Simulation summary

bare Ru(0001), band of the symmetric Ru-Si stretch of Si bonded to two C and three Ru (mixed with the motion of the slab's own bonds; one mode per cell) at the reacting site after the step SiMe3* → SiMe2* + Me* (earlier: SiMe3(NMe2) dissociates at its bond to NMe2), 1.0 nm² cell | rev-vdW-DF2 (remark: not checked against measurements; the product may have lower forms) | out-of-plane IR intensity per cell 1.4 km/mol
SiO₂ film on Si₃N₄, N atom (bonded to 3 Si at 1.68 to 1.77 Å; bonded to the added Si; 6.5 Å into the amorphous Si3N4 from the other interface) at interstitial Si (charge 0; 6.6 Å into the amorphous Si3N4 from the interface) in a stack | PBEsol ΔSCF on HSE06 geometries (remark: atoms' shifts narrowly missed their lab check; one small model of the interface; includes a wider rearrangement of the stack; a bond of the stack has broken; not converged with the cell's size) | N 1s BE shift vs. the same atom without the defect -0.54 eV | N 1s binding-energy shift excluding final-state screening, vs. the same atom with no defect -0.12 eV
IrCl(CO)₃ adsorbed on Si-terminated IrSi(011) (axes b < a < c) precovered with 7.6 I per nm², surface cell area 1.57 nm² | rev-vdW-DF2 | total net Bader charge summed over the adsorbate atoms -0.07 e | ΔΦ_ads 0.06 eV | harmonic ν_max of the adsorbate 2105 cm^-1
uncovered (1̄11) face of HfO₂ in the monoclinic phase, one impact of a neutral 25 eV Br atom, normal incidence, aimed 0.1 Å from the highest Hf atom, on a line passing 1.69 Å from O at the top and 0.10 Å from Hf 0.9 Å below the top, slab at 0 K | r²SCAN molecular dynamics (remark: one trajectory, not a mean) | largest depth attained by Br along the inward normal from the uppermost host atom (negative above it) -0.64 angstrom | r_min(projectile–Hf) over the trajectory 1.66 angstrom | r_min(projectile–O) over the trajectory 1.97 angstrom
cubic carbon (Fd3̄m), substitutional molybdenum (MoC), charge +1, spin 1/2, about C2v symmetry, nucleus: C with 4 C at 1.52 to 1.55 Å, 3.91 Å from the atom with the most spin, mean of 4 alike | DFT-HSE06 | smallest-magnitude principal component of the carbon-13 HFC tensor 1.55 MHz | principal ¹³C hyperfine coupling constant of intermediate magnitude 1.61 MHz | ¹³C hyperfine tensor eigenvalue with the largest absolute value 3.31 MHz | core-polarization contribution to the ¹³C isotropic hyperfine coupling constant -0.26 MHz
tetragonal Ta₄N₅ (I4/m), antimony at an interstitial site (Sbᵢ) | DFT-r2SCAN (remark: not checked against measurements; a lower, disordered structure isn't counted; a lower resting form isn't counted; it pushes an atom of Ta off its site) | solution energy of Sb relative to bulk Sb 7.44 eV
O interface diffusion at the Cu(111) ∥ β-Si₃N₄(0001) CSL interface, lattices matched 9:1 by surface cells, in-plane rotation 0°, Si₃N₄ lattice strained to fit by -0.3% and -0.3% | RPBE (remark: the same calculation in r2SCAN missed its lab check; an idealized interface) | Q = E_f + E_m along [1̄01] (E_f = 0 if no defect must form) 2.62 eV | Q = E_f + E_m along [12̄1] (E_f = 0 if no defect must form) 2.62 eV | activation energy difference relative to bulk diffusion, along the easiest direction 2.16 eV | activation energy of the triple product sδD_gb minus that of bulk diffusion (easiest direction) -0.70 eV
As on a Si site at the Si-terminated NiSi₂(111)/N-terminated TiN(111) coincidence interface, most energetically favourable site, 1 impurity atom per 0.88 nm², cell matching 7:12, misorientation 10.9°, strain on TiN -2.8%/-2.8% | DFT-r2SCAN (remark: an idealized interface, with no sites tried inside the TiN) | closest As-Ni separation at the solute atom 2.29 angstrom | closest As-Si separation at the solute atom 2.68 angstrom | Bader charge of the arsenic solute -0.22 e | Voronoi atomic volume of segregated As 14.4 Å3
Mo(110) slab with a p(2×1) array of O adatoms in threefold-coordinated hollows (½ monolayer), C atom (in C4H9O; bonded to 3 H and C; one of 3 alike) of reacted Hf(OtBu)4 (split into C12H27HfO3 (on O) and C4H9O (on Mo)), adsorption density 0.55 nm⁻² | RPBE ΔSCF on r²SCAN+rVV10 geometries (remark: not checked against measurements; other products may be lower) | core-level C 1s binding-energy shift (relative to C bonded to 3 H and C in gaseous Hf(OtBu)4, after adding the adsorbate-free surface's work function) -0.75 eV
H-capped Ge(111) with H bonded 1:1 to the top-layer Ge atoms, C atom (in C6H18HfN3; bonded to 3 H and N; one of 6 alike) of the adsorbed product of the step Ge-H* + Hf(NMe2)4 → Ge-Hf(NMe2)3* + HNMe2, adsorption density 0.80 nm⁻² | HSE06 ΔSCF on r²SCAN+rVV10 geometries (remark: its lab check passed, but had no case like this; the product may have lower forms) | C 1s binding energy (referenced to the vacuum level of the adsorbate-free surface, calibrated to one measured line) 290.78 eV
gas-phase reaction W(CH₃)₅(NH₂) + NH₃ → W(CH₃)₄(NH₂)₂ + CH₄ | transition-state theory with Eckart tunneling on PW6B95-D3(BJ)//ωB97X-D3(BJ) (remark: the same calculation in ωB97M-V missed its lab check on rates) | log10 k at 100 °C (high-pressure limit, k in cm³ molecule⁻¹ s⁻¹) -22.8 | log10 k at 200 °C (high-pressure limit, k in cm³ molecule⁻¹ s⁻¹) -21.3 | log10 k at 300 °C (high-pressure limit, k in cm³ molecule⁻¹ s⁻¹) -20.2 | log10 k at 400 °C (high-pressure limit, k in cm³ molecule⁻¹ s⁻¹) -19.4
reaction Al(C₂H₅)₃* → Al(C₂H₅)₂* + C₂H₅* on the Al termination of θ-CuAl₂(001) precovered by hfac at 1.1 per nm², 1.83 nm² cell, hfac: hexafluoroacetylacetonate | RPBE//rev-vdW-DF2 (remark: the surface itself rearranges) | transition-state level on the energy profile, with the gas-phase reactant as zero 0.55 eV
the gas-phase dissociative electron attachment e⁻ + La(NH2)(OiPr)2 → La(OiPr)2⁻ + NH2 | PBE0-D3(BJ)//ωB97X-D3(BJ) (remark: not checked against measurements) | thermodynamic energy threshold E_thr at 0 K 3.11 eV
orthorhombic nickel monosilicide (Pnma), Br bound to the Ni vacancy | DFT-r2SCAN (remark: not checked against measurements; the small cell strains the interstitial, raising its energy) | log₁₀ c_v for 50% Br trapping at 100 °C (c_v in vacancies per host atom) -27.8 | log₁₀ c_v for 50% Br trapping at 400 °C (c_v in vacancies per host atom) -15.6 | log₁₀ c_v for 50% Br trapping at 800 °C (c_v in vacancies per host atom) -10.0
hexagonal tantalum mononitride (P6̄2m), argon interstitial migration, Ar kicks out N and occupies its site en route, highest-energy saddle for three-dimensional diffusion, (4 Ta + 6 N)-coordinated Ar, host N displaced off-site | DFT-r2SCAN | closest Ar-Ta contact 2.27 angstrom | closest Ar-N contact 2.37 angstrom | Ar distance to the closest unrelaxed Ta site (occupied sites only) 1.78 angstrom | distance from Ar to the nearest N vacancy 2.2 angstrom
clean Ir(111) surface, band of the Al-C stretch of CH3 bonded to Al (mixed with the rock of CH3 bonded to Al; one mode per cell) at the reacting site before the step Cl* + AlMe2* → AlMe2Cl (earlier: AlMe2Cl monomer dissociates at its bond to Cl), cell area 1.0 nm² | DFT-PBEsol (remark: such values missed their lab check in r2SCAN+rVV10) | harmonic vibrational frequency 655 cm^-1
(101) surface of α-cristobalite SiO₂ with 4.9 Q³ silanols/nm², band of the antisymmetric In-O stretch of OH bonded to In (one mode per cell) at the reacting site before the step In-O-H* + HfCl4 → In-O-HfCl3* + HCl (earlier: InMe3 binds at O-H and loses Me as CH4, then H2O replaces the grafted group's Me with OH, releasing CH4 (twice)), cell area 1.6 nm² | DFT-PBEsol (remark: not checked against measurements; rough, from few k-points) | in-plane IR intensity per cell (x + y) 100 km/mol
TaB2 (P6/mmm), interstitial C, another low site, C next to 2 B, 1.03 Å from the nearest ideal B site | RPBE on rescaled r²SCAN geometries (remark: not checked against measurements; the real crystal is probably full of vacancies, unlike this ideal one) | ΔE vs. r2SCAN ground-state site (C coordinated by 2 B, off-site host B), excl. ZPE 0.18 eV
A-lanthanum(III) oxide, carbon replacing oxygen (CO), net magnetization 1 μB (q = +3), 2 μB (q = +2), metastable geometry for q = +2 | DFT-r2SCAN (remark: one charge is never the lowest (negative U); from an extrapolated curve; such barriers missed their lab check, and real ones can be far lower) | classical electron capture barrier at charge +3 from the configuration coordinate diagram 0.00 eV | Marcus barrier height for electron trapping at the defect with charge +3 0.00 eV
clean c(4×4)β-reconstructed AlAs(001) surface, reaction In(CH3)3(g) → In(CH3)2* + CH3* (dissociative adsorption) at the two atoms of one dimer (bare As and bare As), dimer at the middle position of its block, surface cell of 1.28 nm² | r²SCAN+rVV10 | ΔZPE of adsorption prior to reaction 0.02 eV
HfZrO4 (Pc), N on O's site, on the O site with 1 Hf + 2 Zr neighbours at a mean 2.11 Å, net spin 0 μB at charge +3 and 1 μB at charge +2, in a metastable form at charge +2 | DD-r²SCAN (remark: it has rearranged away from the named sites; a lower electronic state was found; the carrier changes its orbital on the way; one vibration describes it poorly; from an extrapolated curve; such barriers missed their lab check, and real ones can be far lower) | classical electron capture barrier at charge +3 from the configuration coordinate diagram 0.00 eV
amorphous mixed oxide of indium, gallium and zinc in the atomic proportions 1:3:2, O atom (bonded to 1 Ga and 3 Zn at 1.89 to 2.00 Å), defect-free quenched configuration #8 | r²SCAN with semicore states (remark: such values missed their lab check; a learned potential made the glass) | electric quadrupole coupling constant C_Q of the O-17 nucleus 1.62 MHz
H-saturated 4H-SiC(0001) in which each topmost Si carries one H, recoil ejection of SiH from the surface, single 13.21 eV recoil event, entire SiH fragment knocked perpendicularly away from the surface, initially held by 3 Si–C bonds with its Si atom 1.49 Å lower than the highest atom, lateral cell area 0.98 nm², 0 K | r²SCAN molecular dynamics | maximum restoring force on SiH 8.37 eV/Å | increase in SiH height at maximum force F_max 1.06 angstrom | angle of departure from the surface normal as the recoiling SiH comes clear 3 ° | tangential translational energy of the SiH fragment as it breaks free of the surface 0.00 eV | rovibrational kinetic energy of SiH as it clears the surface 0.17 eV | slab kinetic energy as SiH clears the surface 1.51 eV
NH₂O⁻ attack on a SiH₃-GeH₃ cluster representing SiGe with Si–Ge bond rupture in aqueous medium, 3 extra explicit H2O, [etchant] = 1 M, associative pathway | r²SCAN-D4/SMD//B3LYP-D4 (remark: this method missed its lab check; the change with temperature is unreliable; ωB97M-V's barriers for Ge and SiGe are far above those from measured etch rates) | log₁₀(k_TST/s⁻¹) per bond (80 °C, [etchant] = 1 M) 5.4
amorphous ternary oxide containing indium and gallium in a mole ratio of 1 to 5, Ga atom (with a share of the trapped electrons; neighbours O at 1.81, 1.89 and 1.91 Å; nearest metal In at 2.48 Å; 2.23 Å from the defect) at an O vacancy holding one H (charge -1; as H on metal; the missing O was bonded to 1 In and 2 Ga; nearest metals In at 1.8 Å, Ga at 2.0 Å, Ga at 2.2 Å, Ga at 3.3 Å and Ga at 3.5 Å) | HSE06 on r²SCAN geometries (remark: such values missed their lab check; a learned potential made the glass; metals trap two of the electrons, and in HSE06 such forms are almost never as stable as charge +1) | gallium-71 quadrupolar coupling C_Q -25.0 MHz | electric-field-gradient (EFG) asymmetry η 0.19
hexagonal niobium mononitride (P6̄m2), beryllium replacing niobium (BeNb), element-rich limits at μ_i = μ_i(pure element) or where a vacancy formation energy reaches zero, other compounds neglected | PBEsol on r²SCAN geometries (remark: not checked against measurements) | dissolution energy of Be from bulk Be (Nb-rich) 3.42 eV | dissolution energy of Be from bulk Be (N-rich) 0.76 eV
fluorinated ZnO(101̄0) (wurtzite) with F at 11.9 per nm², Cl atom (bonded to 3 Zn of the surface) of reacted TiCl4 (split into Cl3Ti (on F, O and Zn) and Cl (on Zn)), adsorption density 0.75 nm⁻² | PBEsol ΔSCF on r²SCAN+rVV10 geometries (remark: its lab check passed, but had no case like this; the surface is metastable, as it has a lower form; other products may be lower) | Cl 2p3/2 binding energy (referenced to the vacuum level of the adsorbate-free surface, calibrated to one measured line) 205.87 eV
bare Si0.5Ge0.5(100), with buckled dimers (p(2×2)), O atom (bonded to H and C, and to Si of the surface) of intact adsorbed iPrOH, coverage 0.82 per nm² | HSE06 ΔSCF on r²SCAN+rVV10 geometries (remark: one random arrangement of the alloy) | O 1s binding energy (referenced to the vacuum level of the adsorbate-free surface, calibrated to one measured line) 539.29 eV
clean W(110) surface, F atom (bonded to W; F-W 1.84 Å; one of 2 alike) of intact adsorbed WF6, adsorption density 0.88 nm⁻² | RPBE ΔSCF on r²SCAN+rVV10 geometries (remark: its lab check passed, but had no case like this; at best metastable, as a reacted form is lower) | E_B(F 1s) (E_F = 0, calibrated to one experimental line) 684.73 eV
a-Ga₂O₃, O atom (neighbours Ga at 1.84 Å (which has 4 O), Ga at 1.90 Å (5 O), Ga at 2.01 Å (5 O)), defect-free quenched configuration #7 | DFT-r2SCAN (remark: not checked against measurements; a learned potential made the glass) | ΔE_B(O 1s, initial state) with respect to the pristine-film O average -0.67 eV
interstitial H in amorphous Ga-Zn oxide (Ga:Zn = 5:1), 174-atom sample no. 2 | HSE06 + transition-state theory with r²SCAN prefactors (remark: a learned potential made the glass; the activation energy is too high, to judge by measurements) | log10 of the defect diffusion coefficient in cm²/s at 100 °C, with the Fermi level at the CBM and trapping at charge -1 -14.1 | log10 of the defect diffusion coefficient in cm²/s at 200 °C, with the Fermi level at the CBM and trapping at charge -1 -11.5 | log10 of the defect diffusion coefficient in cm²/s at 300 °C, with the Fermi level at the CBM and trapping at charge -1 -9.9 | log10 of the defect diffusion coefficient in cm²/s at 400 °C, with the Fermi level at the CBM and trapping at charge -1 -8.8
free-standing (1̄11) slab of monoclinic (P21/c) HfO₂ with 6 cation layers, with 2 H2O taken up on each face, doped with 1 Al for Hf and 1 interstitial H per 44 Å² cell, dopants in the second cation layer | r²SCAN+rVV10 (remark: not checked against measurements; sensitive to the arrangement of H) | doping-induced change in the vacuum level difference (dopant-side surface minus opposite surface) -0.13 eV